Calculations on neutral v_N (site 4 of 4) in V2W3CN4 (P3m1) (40-atom simulation cell) with PBEsol yield a near-Fermi-level density of states (DOS, window half-width ≈ 0.4 eV) of 0.318 states/eV per atom. Calculations on Ag2Al (Cm) with HSE06 yield a calculated band gap of 0.00 eV. Calculations on Cd substituting for Cu in Hf6PdCu (C2/m) (1 in 4) with BEEF-vdW yield a near-Fermi-level density of states (DOS, window half-width ≈ 0.4 eV) of 0.882 states/eV per atom. Calculations on ScNiGe(010) (Pnma) (4.0 Å slab) with PBEsol yield a near-Fermi-level density of states (DOS, window half-width ≈ 0.2 eV) of 0.431 states/eV per atom. With SG4, we obtain for Pd_Ag (6-fold site) in MgLaAg (P-62m) (1 of 9 replaced) a near-Fermi-level density of states (DOS, window half-width ≈ 0.4 eV) of 0.977 states/eV per atom. Calculations on ZrNbGa (P4/nmm) with r2SCAN yield a formation energy from the elements of -0.51 eV atom⁻¹. With TM, we obtain for Sc3PTe(010) (P2_1/m) (7.8 Å slab) (remark: doubtful: it includes the strain energy of another functional's geometry) a surface energy of 1.46 J/m2. With HSE06, we obtain for CuS2 (R-3m) a calculated band gap of 0.00 eV. As measured, CuS2 (pyrite, Pa-3) has a band gap of 0 eV (a metal, no gap). With HSE06, we obtain for Sc2RhPd (P4/mmm) a near-Fermi-level density of states (DOS, window half-width ≈ 0.2 eV) of 0.400 states/eV per atom and an avg. Fermi velocity vF of 6.270 10⁵ m/s. Calculations on Cu2RhSe4 (P2/m) with PET-OMat-S (machine-learned potential) (remark: without LO-TO splitting) yield a highest Γ-point phonon frequency of 238 1/cm. Calculations on a neutral S vacancy (site 1 of 4) in Ti2TaMoS8 (Imm2) (24-atom cell) with r2SCAN+D3(BJ) yield an average displacement of first-nearest-neighbor atoms away from the defect site of 0.122 Å and a largest displacement of a host atom of 0.355 Å. With LDA, we obtain for neutral V_Se (site 1 of 6) in Ge8SSe6Te (P1) (32-atom cell, μi = μi(pure element)) (remark: doubtful: it includes the strain energy of another functional's geometry) a ΔEf of 2.28 eV.